RPBE on rescaled r2SCAN geometries run on cobalt silicide (CoSi2) [Fm-3m], free-standing 0.46 nm diameter [110] nanowire, 5-atom Co2Si3 repeat unit (remark: functionals differ widely on its moments) finished: largest atomic magnetic moment = 0.33 μB, lowest atomic magnetic moment (negative if opposed to the largest) = -0.09 μB, net sum of the atomic magnetic moments (per 5-atom cell) = 0.23 μB
r²SCAN run on tungsten silicide (WSi2) [I4/mmm], free-standing 0.58 nm diameter [110] nanowire, 9-atom W3Si6 repeat unit (remark: partly reconstructed from the ideal cut; magnetic here, unlike the bulk, perhaps spuriously) finished: largest atomic magnetic moment = 0.44 μB, lowest atomic magnetic moment (negative if opposed to the largest) = 0.00 μB, net sum of the atomic magnetic moments (per 9-atom cell) = 1.23 μB